{"formula": "cubic Pt3Al", "sg": "Pm-3m", "case": "r2SCAN-optimized geometry", "xc": "r²SCAN with spin–orbit coupling + Boltzmann transport with a constant mean free path", "remark": "the same calculation in r2SCAN missed its lab check; the lattice has imaginary phonons at 295 K in one or more functionals", "single-band carrier concentration at 295 K from the absolute value of the mean RH [×10²² cm⁻³]": 2.87, "μ_Hall/ℓ (T = 295 K, MFP ℓ in nm) [cm²/Vs]": 1.88}
{"formula": "bare TiN(100)", "case": "MoO2Cl2 adsorbed on a full inhibitor layer of ethanethiol (bound by EtSH → C2H5S* + ½ H2; 5.0 per nm²), 1.78 nm² cell, gas at 10 Pa", "xc": "transition-state theory on optB88-vdW//r²SCAN+rVV10", "remark": "not checked against measurements; with estimated vibrations", "log10 θeq of the intact molecule at 400 °C, neglecting reactions": -10.7}
{"formula": "CH3NH* fragmentation step giving CH3* + NH* on an Ru(10-15) slab", "xc": "harmonic transition-state theory on RPBE//rev-vdW-DF2", "log10 k_fwd (s⁻¹) at 200 °C": -3.0, "log10 k_fwd (s⁻¹) at 300 °C": -0.1, "log10 k_fwd (s⁻¹) at 400 °C": 1.9, "log10 of the reverse rate coefficient in s⁻¹ per surface site at 300 °C, for unit coverages of the reacting species": -3.8}
{"formula": "Ti vacancy in a stack of monoclinic HfO2(010) between TiN(001) electrodes with 3.7 more O per nm²", "case": "in the electrode, 4.2 Å from interface 1, coordinated by 6 N, 9.4×10¹³ cm⁻²", "xc": "DFT-PBEsol", "remark": "one site in one model; only its sign was checked against measurements", "ΔSBH for electrons (positive = increase in effective work function) [eV]": -0.01}